Calculated properties

vdW-DF2 predicts that Sr2SbAs5 (Cm) has a formation energy from the elements of -0.55 eV atom⁻¹.
DFT (PBEsol) gives BeHg5Se4Te2 (P3m1) a formation energy from the elements of -0.16 eV atom⁻¹.
DFT (PBEsol) gives NiSn2 (Fm-3m) a formation energy from the elements of -0.24 eV atom⁻¹.
hybrid DFT (HSE06) predicts that WPdNi (Cmcm) has a formation energy from the elements of 0.02 eV atom⁻¹.
PET-OMat-S (machine-learned potential) predicts that SnGeSi4 (I-4m2) has a formation energy from the elements of 0.09 eV atom⁻¹.
r²SCAN+rVV10 gives PtAgCu6 (P4/mmm) a formation energy from the elements of -0.04 eV atom⁻¹.
hybrid DFT (HSE06) gives Mg2CdZn3S6 (P3m1) a formation energy from the elements of -0.95 eV atom⁻¹.
r²SCAN+D3(BJ)-ATM gives BaRh2Sn (R-3m) a formation energy from the elements of -0.49 eV atom⁻¹.